DFT results

Task: estimate the ωB97M-V/SMD//B3LYP-D4 result for the aqueous cleavage of the Si-B bond of SiH2(OH)-BH3⁻ (a cluster model of boron-doped silicon) by OH⁻ (adduct-free direct pathway, 1 M etchant, 3 added explicit waters) (remark: this method missed its lab check; continuum solvation is poor at so high a charge).
Answer: ΔG‡(25 °C, largest rise from reactants or any earlier minimum) 159.1 kJ/mol, log10 of the per-bond transition state theory rate in s⁻¹ at 25 °C in 1 M etchant -15.1 and base-10 logarithm of the second-order rate constant per bond in L/(mol·s) from the Eyring equation at 25 °C and infinite dilution -15.1

Q: What does r2SCAN-D4//ωB97X-D3(BJ) give for the gas-phase ligand exchange WCl5 + SiH3N(CH3)2 → W(N(CH3)2)Cl4 + SiH3Cl (remark: not checked against measurements; strong spin-orbit coupling is left out)?
A: The enthalpy barrier at 298 K with respect to the free reactants on the doublet potential energy surface is 1.8 kJ/mol.

Task: estimate the PBEsol on HSE06 geometries result for a Si_{Hf}-Vac_{Hf} pair in m-hafnium oxide (charge -3, spin 1/2, about C1 symmetry, nucleus: Hf with 7 O at 2.04 to 2.27 Å, 4.28 Å from the atom with the most spin).
Answer: net unpaired spin inside the atomic Voronoi polyhedron 0.001 electrons

Task: estimate the r2SCAN+rVV10 result for initially bare anatase TiO2(101), after adsorbing 7.8 HF per nm² (1.16 nm² cell) (remark: a rebuilt layer, which a real surface needn't reach).
Answer: mean QTAIM (Bader) atomic charge in the starting surface, surface O subsequently bonded to 1 added H -1.04 e, mean net atomic charge (Bader) after modification, surface O with 1 added H neighbours -1.23 e, avg. O-Ti back bond length, surface before modification, intact bonds, surface O with 1 added H 1.829 Å and mean O–Ti back-bond length after modification, intact back bonds of surface O bonded to 1 added H 1.960 Å